Simulation summary

According to DFT-r2SCAN, L12 Rh$_3$V has a calculated E$_{gap}$ of 0.00 eV.
According to DFT-r2SCAN, the zirconium tin sulfide Zr$_3$Sn$_2$S$_8$ in C2/m has a volume per atom of 24.9 Å3/atom.